First-principles data

r2SCAN+rVV10 with independent particles and HSE06's gap, at long wavelengths gives cubic WSnO₄ a zero-frequency birefringence at the independent-particle level of 0.000 and an independent-particle refractive index in the long-wavelength limit of 2.11.

r2SCAN+D4 predicts that MoP₂Se₂ in P6₃/mmc has a heat of formation of -0.4 eV/atom.